Formula, Space group, Case, Functional, Remark, Result
Zr3AlC2 MAX phase, P63/mmc, "Au substituting for Zr (6-fold site), 1 in 24", r²SCAN, -, lattice constant a 3.344 Å; lattice constant c 19.86 Å; mean distance from the doped site to its 6 nearest neighbours 2.515 Å; change in volume per atom 0.126 %
Cd2SSe, P-1, "P substituting for Se (site 2 of 2), 1 in 9", HSE06, -, computed widest gap near the Fermi level 0.815 eV; computed gap between filled and empty levels 0.000 eV
Ag2CuAl4, Cm, -, AM05, -, density of states within about 0.4 eV of the Fermi level 0.317 states/eV per atom
HfGe2, C2/c, "Ga substituting for Ge (6-fold site), 1 in 20", GAM, -, density of states within about 0.4 eV of the Fermi level 0.284 states/eV per atom
tetragonal B3N2P(100) slab, "I-4m2, #119", film thickness 4.2 Å, r²SCAN, -, mean distance to the nearest neighbour 1.595 Å; distance between the film's outermost nuclei 3.568 Å; shortest distance between two atoms 1.484 Å
AlB2-type zirconium boride, -, "Au dopant on a Zr site, 1-in-8 replacement", BLYP, -, density of states within about 0.4 eV of the Fermi level 0.167 states/eV per atom
triclinic PtPd3Te5Se3, "P1, #1", -, rev-vdW-DF2, -, energy of formation -0.3 eV per atom
trigonal arsenic (As), "P-3m1, #164", "ultrathin sheet, 4L", rVV10, -, density of states within about 0.2 eV of the Fermi level 0.132 states/eV per atom
orthorhombic Cd5ZnTe6, "I222, #23", "Se dopant on a Te site (next to 3 Cd and 1 Zn), 1-in-12 replacement", r²SCAN, doubtful: it includes the strain energy of another functional's geometry, substitution energy -0.3 eV
orthorhombic AgSn5, "Fmmm, #69", "In dopant on an Ag site, 1-in-4 replacement", LDA, doubtful: it includes the strain energy of another functional's geometry, substitution energy 0.2 eV
orthorhombic CaLa3Se4, "Cmmm, #65", "neutral Se self-interstitial, 32-site supercell", LDA, -, density of states within about 0.4 eV of the Fermi level 0.468 states/eV per atom
cubic NaRaIrH6(110) slab, "F-43m, #216", film thickness 5.6 Å, r2SCAN+rVV10+SOC, -, electron affinity 1.0 eV
NaCl-type scandium monophosphide, -, "S dopant on a P site, 1-in-27 replacement", HSE06, doubtful: it includes the strain energy of another functional's geometry, substitution energy -1.5 eV
monoclinic NbMo5CN5, "Pm, #6", -, HSE06, -, energy of formation -0.4 eV per atom
tetragonal Mg5Rh4In(110) slab, "P4/mmm, #123", film thickness 8.8 Å, r²SCAN, -, surface energy 1.4 J/m²
tetragonal Mg4Ag3In, "P4/mmm, #123", "Cd dopant on an In site, 1-in-4 replacement", HSE06, -, substitution energy -0.1 eV
Ba2Pd6CuP, R-3m, "(11-20) surface, 10.2 Å film", HISS, doubtful: it includes the strain energy of another functional's geometry, surface energy 0.8 J/m²
trigonal CaInAlF6, "P312, #149", "neutral interstitial Cu atom, 27-site supercell", HSE06, -, computed widest gap near the Fermi level 2.024 eV; computed gap between filled and empty levels 1.030 eV; net spin moment of the cell 1 μB; largest spin moment on one atom 0.185 μB
trigonal Ta2MoCo9, "P-3m1, #164", "neutral Co vacancy (next to 8 Co, 1 Mo and 3 Ta), 36-atom supercell, referenced to the pure elements", r2SCAN+rVV10, -, defect formation energy 2.0 eV
triclinic ordered MgPbSe1.5Te0.5, "P1, #1", "neutral Se self-interstitial, 32-atom supercell, referenced to the pure elements", r²SCAN, -, defect formation energy 0.0 eV
tetragonal MnAu4Ag(101) slab, "P4/mmm, #123", film thickness 12.5 Å, BEEF-vdW, not the ground state, work function 4.9 eV
V8N, P42/mnm, "(100) surface, 17.2 Å film", LDA, -, computed band gap 0.0 eV
monoclinic ordered Cd0.6Hg0.4Te, "Cm, #8", "neutral Te vacancy (next to 3 Cd and 1 Hg), 30-atom supercell, referenced to the pure elements", r²SCAN, -, defect formation energy 1.9 eV
Ag3SF2, Immm, "(010) surface, 7.3 Å film", optB88-vdW, -, work function 5.4 eV